mercury bismuth arsenide (HgBiAs) [P3m1] by rVV10 → DOS near E<sub>F</sub> (about ±0.4 eV) 0.262 states/eV per atom